Calculated properties

crystal, system, functional, remark, stable charge with the Fermi level at the VBM of 4H-SiC [e], stable charge with the Fermi level at the CBM of 4H-SiC [e]
C on Si's site with added H near the interface of nitrided SiO2 on 4H-SiC(11-20), "0.9 Å from interface 1, 4H-SiC side", HISS, one site in one model; shallow levels aren't counted; the passivant doesn't stay bonded at the defect, 1, -1
C substituting for Si close to the interface between Al2O3 and 4H-SiC(0001), "4H-SiC(000-1)/Al2O3, C face, interface 2, 0.6 Å inside the SiC, site coordination 4 C", HISS, one site in one model; shallow levels aren't counted; includes a wider rearrangement of the stack, 2, -2